Cs3Sn2I9 (P-3m1) by r²SCAN+rVV10 => bare plasma frequency ω_pl 0.47 eV, square root of the mean-square Fermi velocity 3.10 ×10⁵ m/s, bulk resistivity × electron mean free path 705 ×10⁻¹⁶ Ω m², lowest free-carrier plasma energy 0.20 eV, largest principal plasma frequency 0.56 eV, ρλ product along the best axis 503 ×10⁻¹⁶ Ω m²